DFT results

* amorphous InGaZnO₄ (a-InGaZnO₄), Zn atom (bonded to 3 O and 1 H; to 4 O without the defect; 1.73 Å from the defect) at interstitial H (charge -1; as H on metal; nearest metals Zn at 1.7 Å, Zn at 1.7 Å, Zn at 2.6 Å, Zn at 2.8 Å and Zn at 3.3 Å): LAK on r2SCAN geometries (remark: such values missed their lab check; a learned potential made the glass; usually not the lowest form at this charge; includes a lasting rearrangement of the glass) ⁶⁷Zn quadrupolar coupling constant C_Q 23.8 MHz
* dried amorphous SiO₂ substrate with exposed, strained silicon sites and 1.4 × 10¹⁴ free OH groups per cm², Ru atom (bonded to H and 10 C) of intact adsorbed (2,4-dimethylpentadienyl)(ethylcyclopentadienyl)ruthenium, coverage 0.69 per nm²: r2SCAN ΔSCF on r2SCAN+rVV10 geometries (remark: not checked against measurements; one small patch, and a learned potential made the glass; the surface is metastable, as it has a lower form; less sure for a transition metal in a compound) core-level Ru 3d5/2 binding-energy shift (relative to Ru bonded to 10 C in gaseous Ru(EtCp)(dmpd)) 1.97 eV, initial-state part of the Ru 3d5/2 shift (relative to Ru bonded to 10 C in gaseous Ru(EtCp)(dmpd)) 2.62 eV, final-state (screening) part of the Ru 3d5/2 shift (relative to Ru bonded to 10 C in gaseous Ru(EtCp)(dmpd)) -0.65 eV